Simulation summary

hexagonal SrPd$_5$ in #191 | PET-OMAD-S (machine-learned potential) | shear modulus (Hill average) 54.35 GPa | Young's modulus (Hill average) 142.5 GPa | elastic constant C11 179.1 GPa | elastic constant C12 82.88 GPa | elastic constant C13 95.65 GPa | elastic constant C33 239.8 GPa
tetragonal copper cadmium germanium selenide (Cu$_2$CdGeSe$_4$) in #82, on the lattice of Cu2ZnGeSe4 | DFT-HSE06 | theoretical smallest direct gap 1.165 eV [measured: unstrained Cu2CdGeSe4 (α, stannite type, I-42m): band gap 1.29 eV]